Simulation summary

r²SCAN predicts that a (110) slab of Ba-Mg compound Ba3Mg2 (No. 123) (9.1 Å thick film) has a work function of 2.46 eV.

HSE predicts that a (100) slab of Sr-Pt-Zn compound SrPt2Zn4 (No. 136) (11.5 Å thick film) has a work function of 3.89 eV.

SG4 predicts that a (110) slab of HfTi2AlN (hafnium titanium aluminum nitride) (No. 63) (6.0 Å thick film) has a work function of 3.44 eV.

r²SCAN gives a (100) thin film of HfTiC2 (hafnium titanium carbide) (slab thickness ca. 10 Å, Miller indices {110} referred to the underlying cubic lattice) a work function of 3.58 eV.